Within optPBE-vdW, CoNiB2 (Pmc21, No. 26) is found to have an electronic density of states near the Fermi level (within about 0.4 eV) of 0.511 states/eV per atom and an energy relative to the composition-weighted average of CoB and NiB in their Pnma forms of 10.13 meV per atom. Zr substituting for Hf (7-fold site) in Hf5AgSn3 (P63/mcm) (1 in 20) was studied in PBEsol, where its ΔE_sub equals -0.33 eV. Within HLE16, a neutral Sb vacancy in B3PAsSb (Cm, No. 8) (36-atom host supercell) is found to have a cell spin magnetic moment of 0.997 μB and a max. atomic spin moment ms of 0.440 μB. Within vdW-DF-cx, Ir5Rh4Co (P4/mmm, No. 123) is found to have an electronic density of states near the Fermi level (within about 0.4 eV) of 1.236 states/eV per atom, a spin polarization near the Fermi level of -2.46 % and a max. atomic spin moment ms of 1.171 μB. Within OFR2, Na2NbF6 (P42/mnm) is found to have an electronic density of states near the Fermi level (within about 0.4 eV) of 0.898 states/eV per atom. Within LDA, neutral interstitial Zr in LaY14Zr (P4/mmm, No. 123) (32-atom host supercell) is found to have an electronic density of states near the Fermi level (within about 0.4 eV) of 1.516 states/eV per atom. HfAuIn (I4/mmm, No. 139) was studied in SOGGA, where its computed energy gap equals 0.00 eV. Within optB88-vdW, RuAsTe(001) surface (P21/c, No. 14) (14.7 Å slab) (remark: doubtful: it includes the strain energy of another functional's geometry) is found to have a surface energy σ of 1.22 J/m^2. Sc4PtCu2Ga (R-3m, No. 166) was studied in PET-OMAD-S (machine-learned potential), where its minimum optical phonon frequency ω_min at the Γ point (imaginary modes negative) equals 62.99 cm⁻¹. MgLaIrGe2(100) surface (I-4m2, No. 119) (10.4 Å slab) was studied in r2SCAN+SOC, where its work function equals 3.72 eV. Within PBEsol, Tl2WCl4Br2 (C2/m, No. 12) is found to have a volume per atom of 26.6 Å^3/atom. A substitutional Pb impurity at the In site (site 3 of 3) in In3GaSe4 (Cm, No. 8) (1 out of 12) was studied in r2SCAN+rVV10 (remark: doubtful: it includes the strain energy of another functional's geometry), where its ΔE_sub equals 1.44 eV. Within WC, BaMgO2(001) surface (Pnma, No. 62) (12.0 Å slab) (remark: doubtful: it includes the strain energy of another functional's geometry) is found to have a surface energy σ of 0.96 J/m^2. Within AK13, BeSeO (P213, No. 198) is found to have an electron effective mass m* of 0.90 mₑ. Within PBEsol, BeCdZnTe3 (P3m1, No. 156) (remark: without LO-TO splitting) is found to have a highest Γ-point phonon frequency of 465 cm⁻¹. Within PBEsol, BaVRuO6(11-20) surface (P312, No. 149) (10.2 Å slab) (remark: not the ground state) is found to have a VBM depth below vacuum of 5.44 eV.